Compound	Symmetry	System	Theory	Result
La4AgO7	P-1	(121) surface	r²SCAN	surface energy 0.75 J/m²
stannite-type Cu₂HgSiTe₄	-	-	r2SCAN+rVV10	bulk modulus 57 GPa
YCo₆P₄	P6̄m2	-	r²SCAN	largest atomic moment 0.78 μB; magnetisation 0.00 T; size of the spin polarisation at Fermi level 0.00 %; lead of parallel spins over the best other order -11 meV per magnetic atom
hexagonal Pd₂Ge	P6̄2m	-	r²SCAN	formation energy -0.52 eV per atom